DFT results

Y2Au2Pb (P42/mnm)
functional: DFT-r2SCAN
field gradient Vzz (Au): 11.0 ×10²¹ V/m²
field gradient's asymmetry (Au): 0.79
quadrupole coupling size (Au): 146 MHz
highest NQR line (Au): 79.9 MHz